[PBEsol] TiHfSi2(11-20) slab (space group R-3m, No. 166), film thickness 7.6 Å: surface energy = 1.95 J/m²
[PBE] MoTa(100) slab (space group Cmmm, No. 65), film thickness 11.2 Å (remark: doubtful: it includes the strain energy of another functional's geometry): surface energy = 3.24 J/m²
[PBEsol] Hf2CN(010) slab (space group Pmmn, No. 59), film thickness 6.9 Å (remark: doubtful: it includes the strain energy of another functional's geometry): surface energy = 1.89 J/m²
[WC] MnSnGe (space group P4/nmm), (100) surface, 8.6 Å film (remark: not the ground state; doubtful: it includes the strain energy of another functional's geometry): surface energy = 0.88 J/m²
[PBE] Li2PdH4 (space group I4/mmm), (101) surface, 7.4 Å film: surface energy = 0.19 J/m²
[EAM (force field)] MoW2(001) slab (space group I4/mmm, No. 139), film thickness 9.4 Å: surface energy = 3.21 J/m²
[MACE-MPA-0 (machine-learned potential)] MnSe(10-10) slab (space group P6_3/mmc, No. 194), film thickness 9.8 Å (remark: not the ground state): surface energy = 0.41 J/m²
[LAK] wurtzite MgS(10-10) slab, film thickness 7.0 Å: surface energy = 0.65 J/m²
[PET-OMat-S (machine-learned potential)] C49 TiSi2(001) slab, film thickness 7.1 Å: surface energy = 1.66 J/m²
[AM05] Ge2Sb2Te5(010) slab (space group Cm, No. 8), film thickness 6.0 Å (remark: doubtful: it includes the strain energy of another functional's geometry): surface energy = 0.12 J/m²
[r2SCAN] TaNb5P6 (space group Imm2), (010) surface, 10.0 Å film (remark: doubtful: it includes the strain energy of another functional's geometry): surface energy = 2.78 J/m²
[r2SCAN] Cu2SrSb2(100) slab (space group P4/nmm, No. 129), film thickness 6.8 Å (remark: doubtful: it includes the strain energy of another functional's geometry): surface energy = 0.61 J/m²